Computed values

Cu2 Sc2 Zn3(100) in C2/m, 4.2-Å-thick slab
functional: hybrid DFT (HSE06)
DOS near E_F (about ±0.2 eV): 0.556 states/eV per atom

Pt5 Sc1 Zn4(110) in P4/mmm, 6.1-Å-thick slab
functional: DFT (PBEsol)
surface energy σ: 1.70 J/m²

MgLu2Ge2 in P4/mbm, (100) surface, 10.6 Å film
functional: BEEF-vdW
DOS near E_F (about ±0.2 eV): 0.400 states/eV per atom

Na1 Po1 Se2(101) in I4_1/amd, 16.0-Å-thick slab
functional: DFT-LDA
remark: doubtful: it includes the strain energy of another functional's geometry
surface energy σ: 0.39 J/m²

Fe2Zr3Si4, (010) film, about 8 Å thick (on the ordered crystal's own axes), with Mn for the outermost Fe
functional: HISS
net magnetic moment μ: 0.68 μB/atom

Ga2Al4As3Sb3 in P3m1, neutral Ga-on-As antisite (next to 1 Al and 3 Ga), 48-atom cell, from the pure elements
functional: MACE-MPA-0+D3(BJ) (machine-learned potential)
formation energy: 1.37 eV

Mg1 Mo2 O8 Zn1 in P2
functional: DFT (r2SCAN)
average volume per atom: 10.9 A^3/atom

chalcopyrite copper indium telluride, Co replacing Cu, 1 out of 8
functional: hybrid DFT (HSE06)
remark: doubtful: it includes the strain energy of another functional's geometry
substitutional energy: 0.45 eV

C2 Hf1 N2 Ti3(110) in P4mm, 10.9-Å-thick slab
functional: HISS
DOS near E_F (about ±0.2 eV): 0.187 states/eV per atom

Cr3 P3 Ta1 Ti2 in Amm2
functional: PBEsol+DMFT
computed E_g: 0.00 eV

C3 Hf2 V1 in I4/mmm, P replacing C (next to 2 Hf and 4 V), 1 out of 15
functional: PET-OMat-S (machine-learned potential)
substitutional energy: -0.32 eV

C3 Ti2 W2 in C2/m
functional: MACE-MPA-0 (machine-learned potential)
average volume per atom: 11.4 A^3/atom

Ca1 I1 N1 Sr1 in R3m, neutral Ca self-interstitial, 28-site supercell, all Δμ = 0 relative to the elemental phases
functional: DFT (r2SCAN)
formation energy: 4.31 eV

Hf5TiC6 in P-3m1, neutral C vacancy (site 3 of 3), 36-atom cell, from the pure elements
functional: PET-OMat-S (machine-learned potential)
formation energy: 1.03 eV

Ga1 Pd3 Pt12 in P4/mmm, neutral Pd antisite on the Pt site (site 4 of 5), 32-site supercell, all Δμ = 0 relative to the elemental phases
functional: DFT (PBEsol)
formation energy: -0.04 eV

Al1 La1 Pt1 Si2(100) in I4mm, 6.5-Å-thick slab
functional: DFT (PBEsol)
DOS near E_F (about ±0.2 eV): 0.472 states/eV per atom